With r²SCAN, we obtain for an O atom (bonded to 1 In, 1 Ga and 1 Zn; 2.70 Å from the defect) at an O vacancy holding one H (charge +1; as H on metal; the missing O was bonded to 3 In and 1 Ga; nearest metals In at 1.9 Å, In at 2.1 Å, Ga at 2.4 Å, In at 2.4 Å and Ga at 3.3 Å) in am-InGaZnO₄ (remark: not checked against measurements; a learned potential made the glass; includes a lasting rearrangement of the glass; without the cell's charged background, about 0.2 eV higher per unit of positive charge; with the core hole its sign may differ) an initial-state O 1s binding-energy shift (relative to its element's mean in the defect-free film) of -0.45 eV and an initial-state O 1s binding-energy shift (relative to the same atom without the defect) of -0.27 eV. Calculations on a H interstitial complexed with a H interstitial in theta-alumina (global-minimum configuration found for each charge state) with HSE (remark: the pair may not be bound; not checked against measurements) yield a relaxation volume (charge -2, Fermi level at the valence band top) of 10.8 Å³, a relaxation volume (charge -2, Fermi level at the conduction band bottom) of -3.8 Å³, a slope of the formation energy with tensile biaxial strain in the (001) plane (charge -2, Fermi level at the valence band top) of -102 meV/% and a slope of the formation energy with tensile strain under uniaxial stress along [100] (charge -2, Fermi level at the valence band top) of -70 meV/%. With RPBE, we obtain for an Os monovacancy in OsSi (osmium monosilicide) (Pm3̄m) (remark: the same calculation in r2SCAN missed its lab check on diffusion in compounds) an effective formation energy (stoichiometric crystal at 300 °C) of 0.97 eV. Calculations on a F interstitial in NiAl (nickel monoaluminide) (Pm3̄m) with RPBE (remark: not checked against measurements) yield a formation energy relative to that of F's most stable site (extreme Ni-rich limit, where a native defect costs no energy) of 0.96 eV, a formation energy relative to that of F's most stable site (extreme Al-rich limit, where a native defect costs no energy) of 1.87 eV and a formation energy relative to that of F's most stable site (chemical potentials midway between their two extremes) of 1.42 eV. With transition-state theory on r2SCAN+rVV10, we obtain for the etch step (*O)3Si(OH) + HF(g) → (*O)2SiF(OH) + *OH (HF breaking the Si-O back bond, with a neighbouring group of the surface as the proton's relay) on amorphous SiO2 with 1.4 free OH per nm² (at the Si that starts bonded to O at 1.62, O at 1.64, O at 1.64 and O at 1.66 Å, whose 1.64 Å bond breaks, 1.45 nm² cell) (remark: this method missed its lab check on barriers; one patch of a glass that a learned potential made; one site of one small amorphous model; other bonds change too; the surface is metastable, as it has a lower form) a log10 of the rate of crossing the barrier in s⁻¹ (from the gas at 1 Torr, per free site, 25 °C) of -12.9, a log10 of the rate of crossing the barrier in s⁻¹ (from the gas at 1 Torr, per free site, 250 °C) of -6.4, a log10 of the rate of crossing the barrier in s⁻¹ (from the gas at 1 Torr, per free site, 600 °C) of -3.0, a log10 of the rate constant of crossing the barrier in s⁻¹ (from the adsorbed state, 25 °C) of -10.7, a log10 of the rate constant of crossing the barrier in s⁻¹ (from the adsorbed state, 250 °C) of -1.1 and a log10 of the rate constant of crossing the barrier in s⁻¹ (from the adsorbed state, 600 °C) of 3.9. With r2SCAN with HSE06 band edges, we obtain for Cu substituting for Si in 4H-silicon carbide (Wyckoff site 2b, coordination number 4 with C ligands, mean distance 1.89 Å, optimal growth conditions for this dopant, elemental-referenced chemical potentials 0 eV (Cu) and -0.59 eV (Si)) (remark: not checked against measurements) a formation energy with Fermi level at valence band top (charge 0) of 4.64 eV, a formation energy with Fermi level at valence band top (charge -1) of 6.16 eV, a formation energy with Fermi level at valence band top (charge -2) of 8.27 eV and a formation energy with Fermi level in mid gap of 4.59 eV. With r2SCAN+rVV10 in VASP, we obtain for ZnEt2 adsorbed on fluorinated wurtzite ZnO(10-10), with 11.9 F per nm² (coverage 0.50 per nm², intact) (remark: not checked against measurements; the surface is metastable, as it has a lower form; a bond of the surface opens) an adsorption energy (negative if bound) of -1.19 eV. With HSE06//r2SCAN+rVV10, we obtain for the reaction HBr(g) → HBr(surface, split or whole) on initially bare Si(100), with buckled dimers (p(2×2)), after adsorbing 5.1 HBr per nm² (1.18 nm² cell) (remark: r2SCAN+rVV10 missed its lab check on metals; a rebuilt layer, which a real surface needn't reach) a mean reaction energy (from zero up to this coverage) of -2.09 eV and a mean reaction energy (from 3.4 per nm² up to this coverage) of -0.51 eV.